Pb2SiGeO8 [Pm] by r2SCAN (remark: doubtful: the gap is so narrow that the bands may be inverted) → direction-averaged hole mass mh (harmonic mean) 2.462 m0